Calculated properties

Formula, System, Theory, Remark, ⁶¹Ni anisotropic hyperfine interaction constant b (A∥ = a + 2b) [MHz]
α-Al₂O₃, "Ni_Al defect, charge -1, spin 1, about C3 symmetry, nucleus: Ni with 6 O at 1.98 to 2.07 Å, part of the defect and with the most spin", HSE06, "transition-metal guests' couplings missed their lab check; the orbital term is left out, and may be large", 2.42